Q: What does r²SCAN+D3(BJ)-ATM give for the (100) surface of tetragonal GaAl2AsSb2 [I-4m2] (10.6 Å film)?
A: The E_vac − E_VBM is 4.9 eV.

Q: What does SCAN give for InLaSe3 [P21/m] (remark: doubtful: it includes the strain energy of another functional's geometry)?
A: The ΔHf is -1.4 eV atom⁻¹.